First-principles data

crystal  symmetry  case  method  remark  result
yuanjiangite (AuSn)  -  -  TASK  not checked against measurements  specific Sharvin conductance, (0001) plane 0.679 ×10¹⁵ S/m²; specific Sharvin conductance, (101̄0) plane 0.700 ×10¹⁵ S/m²; specific Sharvin conductance, (112̄0) plane 0.712 ×10¹⁵ S/m²; specific Sharvin conductance, (101̄1) plane 0.671 ×10¹⁵ S/m²; orientation-averaged ballistic conductance per unit area 0.676 ×10¹⁵ S/m²
Li₄Ba₃Bi₄  Immm, No. 71  r2SCAN-optimized geometry with lattice parameters a < b < c  DFT-PBEsol  without dispersion, so weakly bound layers or chains may lie too far apart  specific Sharvin conductance, (001) plane 0.0392 ×10¹⁵ S/m²; specific Sharvin conductance, (100) plane 0.0915 ×10¹⁵ S/m²; specific Sharvin conductance, (010) plane 0.127 ×10¹⁵ S/m²; specific Sharvin conductance, (110) plane 0.111 ×10¹⁵ S/m²; specific Sharvin conductance, (101) plane 0.0897 ×10¹⁵ S/m²; specific Sharvin conductance, (011) plane 0.120 ×10¹⁵ S/m²
LaPdIn₂  Cmcm, No. 63  r2SCAN-relaxed structure, a < c < b  LAK  -  specific Sharvin conductance, (001) plane 0.408 ×10¹⁵ S/m²; specific Sharvin conductance, (100) plane 0.390 ×10¹⁵ S/m²; specific Sharvin conductance, (010) plane 0.404 ×10¹⁵ S/m²; specific Sharvin conductance, (110) plane 0.410 ×10¹⁵ S/m²; specific Sharvin conductance, (101) plane 0.410 ×10¹⁵ S/m²; specific Sharvin conductance, (011) plane 0.429 ×10¹⁵ S/m²
vulcanite CuTe  Pmmn  r2SCAN structure, axes a < b < c  LAK  without dispersion, so weakly bound layers or chains may lie too far apart; the lattice has imaginary phonons at 295 K in one or more functionals  specific Sharvin conductance, (111) plane 0.597 ×10¹⁵ S/m²
YAlGe  Cmcm, No. 63  r2SCAN-relaxed structure, a < c < b  hybrid DFT (HSE06)  -  specific Sharvin conductance, (001) plane 0.326 ×10¹⁵ S/m²; specific Sharvin conductance, (100) plane 0.458 ×10¹⁵ S/m²; specific Sharvin conductance, (010) plane 0.273 ×10¹⁵ S/m²; specific Sharvin conductance, (110) plane 0.439 ×10¹⁵ S/m²; specific Sharvin conductance, (101) plane 0.410 ×10¹⁵ S/m²; specific Sharvin conductance, (011) plane 0.323 ×10¹⁵ S/m²
YB4  P4/mbm  r2SCAN structure  hybrid DFT (HSE06)  -  specific Sharvin conductance, (001) plane 0.314 ×10¹⁵ S/m²; specific Sharvin conductance, (100) plane 0.196 ×10¹⁵ S/m²; specific Sharvin conductance, (110) plane 0.191 ×10¹⁵ S/m²; specific Sharvin conductance, (101) plane 0.285 ×10¹⁵ S/m²; specific Sharvin conductance, (111) plane 0.266 ×10¹⁵ S/m²
MgAl₂  I4₁/amd, No. 141  cell and coordinates from the r²SCAN meta-GGA  DFT (r2SCAN)  -  specific Sharvin conductance, (001) plane 0.912 ×10¹⁵ S/m²; specific Sharvin conductance, (100) plane 1.00 ×10¹⁵ S/m²; specific Sharvin conductance, (110) plane 1.04 ×10¹⁵ S/m²; specific Sharvin conductance, (101) plane 0.997 ×10¹⁵ S/m²; specific Sharvin conductance, (111) plane 1.03 ×10¹⁵ S/m²
ScAuGe  P6₃mc, No. 186  cell and coordinates from the r²SCAN meta-GGA  LAK  -  specific Sharvin conductance, (0001) plane 0.0468 ×10¹⁵ S/m²; specific Sharvin conductance, (101̄0) plane 0.0511 ×10¹⁵ S/m²; specific Sharvin conductance, (112̄0) plane 0.0505 ×10¹⁵ S/m²; specific Sharvin conductance, (101̄1) plane 0.0511 ×10¹⁵ S/m²